Calculated properties

compound; symmetry; case; method; remark; result
sapphire (alumina); -; niobium substitutional on aluminum, charge state -1, 3 unpaired electrons, free-carrier scattering neglected, defect concentration 1 × 10²⁰ cm⁻³, directionally averaged; PBEsol (partly with r2SCAN force constants) + T-matrix and Boltzmann transport; "the same calculation in r2SCAN missed its lab check on dopants that give free carriers; the defect's scattering is probably a little low; leaves out scattering by the defect's spin or reorientation"; lattice thermal conductivity at 300 K (with only the defect's force-constant change) 29.6 W/(m K)
hydrogen-terminated germanium (100)-(2×1) with one hydrogen atom at each end of every dimer; -; "band of the Hf-N stretch of N bonded to two C and Hf (mixed with the rock of CH3 bonded to C; the higher in wavenumber of 2 such; one mode per cell) at the reacting site after the step Ge-H* + Hf(NEtMe)4 → Ge-Hf(NEtMe)3* + HNEtMe, in-plane cell area of 1.3 nm²"; DFT (PBEsol); "not checked against measurements; the product may have lower forms; rough, from few k-points"; infrared intensity (per cell, summed over both in-plane directions) 3.0 km/mol
c-boron nitride; -; carbon substitutional on nitrogen, energetically preferred configuration in each charge state; r2SCAN meta-GGA; "one charge would lose its carrier to a band; not checked against measurements"; "transition level above valence band (+1/0) -0.18 eV; pressure coefficient of the transition level's height above the valence band (+1/0) -5 meV/GPa; pressure coefficient of the transition level's depth below the conduction band (+1/0) 8 meV/GPa"
amorphous InGaZnO4 of low density (4.75 g/cm³); -; "O atom (bonded to 1 In and 3 Zn; 3.36 Å from the defect) at an O vacancy (charge 0; the missing O was bonded to 2 In, 1 Ga and 1 Zn; nearest metals Zn at 1.8 Å, Ga at 1.9 Å, In at 2.6 Å, In at 2.6 Å and Ga at 3.3 Å)"; r2SCAN meta-GGA; "not checked against measurements; a learned potential made the glass; with the core hole its sign may differ"; "initial-state O 1s binding-energy shift (relative to its element's mean in the defect-free film) -0.13 eV; initial-state O 1s binding-energy shift (relative to the same atom without the defect) 0.10 eV"
bare Pt(111) slab; -; "reaction AcOH → C2H3O2* + H* (by C-H scission; AcOH = acetic acid), A = 1.07 nm² per cell"; rev-vdW-DF2//r2SCAN+rVV10; "r2SCAN+rVV10 missed its lab check on barriers; its electronic state is in doubt"; "activation barrier (from the adsorbed state) 1.07 eV; transition-state energy (relative to the separated reactants) 0.42 eV"
Al₂O₃ on (0001) GaN; -; "O atom (bonded to 2 Al at 1.72 Å with an angle of 119°; 4.8 Å into the amorphous Al2O3 from the interface at the Ga face (0001) of GaN) in a stack"; HSE06 ΔSCF; "atoms' shifts narrowly missed their lab check; one small model of the interface; the glass has partly ordered"; core-level O 1s binding-energy shift (relative to the mean line inside the amorphous Al2O3) -0.86 eV
oxygen interstitial defect in amorphous In-Ga-Zn oxide of metal composition In:Ga:Zn = 10:1:1; -; q = -1, d(O–In) = 2.09, 2.13, 2.20 Å; r2SCAN meta-GGA; a learned potential made the glass; Bader charge of that O -1.19 e
an isolated pair of neutral He and Tc atoms; -; lowest electronic state found; scalar-relativistic r2SCAN; -; "highest occupied orbital energy (1.3 Å apart) -3.64 eV; highest occupied orbital energy (1.4 Å apart) -3.48 eV; highest occupied orbital energy (1.5 Å apart) -3.35 eV; highest occupied orbital energy (1.6 Å apart) -3.69 eV; highest occupied orbital energy (1.8 Å apart) -3.35 eV; highest occupied orbital energy (2 Å apart) -3.53 eV"
lanthanum-doped Hf₀.₅Zr₀.₅O₂ in the polar Pca2_1 phase, La on 6.25% of cation sites with compensating V_O on 1.56% of O sites; -; (111) film, -2% biaxial strain, Hf₁₅Zr₁₅La₂O₆₃ SQS cell, homogeneous polarization switching via the tetragonal phase; r2SCAN+rVV10; -; "volume per cation site (at the transition state) 33.77 Å³; calculated band gap (at the transition state) 3.96 eV"
monoclinic zirconia; P2₁/c; copper substitutional on zirconium, charge -2, spin 1/2, about C1 symmetry, nucleus: Zr with 7 O at 1.99 to 2.29 Å, 3.75 Å from the atom with the most spin; DD-PBE0 on HSE06 geometries; -; net spin on the atom (in its Voronoi cell) 0.006 electrons
zinc-blende InP; F-43m; H on P's site, neutral, H relaxed off the site, like an interstitial beside a vacancy, 1e20 defects/cm³; HSE06 (partly with r2SCAN force constants) + T-matrix and Boltzmann transport; the same calculation in r2SCAN missed its lab check; "lattice thermal conductivity at 300 K (free paths limited by boundaries to 20 nm) 3.27 W/(m K); lattice thermal conductivity at 300 K (free paths limited by boundaries to 100 nm) 5.91 W/(m K); lattice thermal conductivity at 300 K (free paths limited by boundaries to 1000 nm) 9.87 W/(m K)"
single oxygen vacancy with 2 extra H near the amorphous SiO₂/amorphous InGaZnO₄ heterointerface (model 2); -; distance from interface 1 into the amorphous SiO₂: 0.4 Å; r2SCAN meta-GGA; "one site in one model; the passivant doesn't stay bonded at the defect; includes a wider rearrangement of the stack; an unsure charge correction; its depth differs with its charge; the same calculation in HSE06 missed its lab check"; transition level above valence band of amorphous InGaZnO4 (+4/+2) 0.74 eV